With ωB97M-V//PBE0-D3(BJ), we obtain for the gas-phase reaction Pt(CO)3(PEt3) → Pt(CO)2(PEt3) + CO (remark: not checked against measurements) a bond dissociation enthalpy at 298 K of 61.6 kJ/mol, a Gibbs energy of reaction at 298 K and 1 bar of 12 kJ/mol, a Gibbs energy of reaction at 500 K and 1 bar of -23 kJ/mol and a Gibbs energy of reaction at 700 K and 1 bar of -58 kJ/mol.

Calculations on a substrate-free Hf0.5Zr0.5O2 film with a thickness of 8 cation layers, cut parallel to the (101) plane of the polar Pca21 crystal (polar axis c, Hf and Zr in alternate planes, with 3 H2O taken up on each face per 37 Å² cell) with r2SCAN+rVV10 (remark: not checked against measurements; it may have no barrier to the lower form; only metastable) yield a spacing between cation layers 7 and 8 (counted from the polarization's positive face) of 1.859 Å.

With rev-vdW-DF2 with HSE06 band edges, we obtain for an Al dopant on a Ba site (AlBa) in rhombohedral BTO (R3m) (with the pure elements as reservoirs) (remark: not checked against measurements) a formation energy with Fermi level in mid gap of 2.29 eV and a most stable charge with Fermi level in mid gap of 1 e.

With PBEsol, we obtain for Si-substituted wurtzite GaN (cation-site fraction 18.8%) with compensating cation vacancies (cation-site fraction 6.25%) (stress-free, one quasi-random Ga36Si9N48 cell, lowest unconstrained path found for polarization reversal in 48 formula units) (remark: not checked against measurements) a switching barrier of 87.2 meV per formula unit.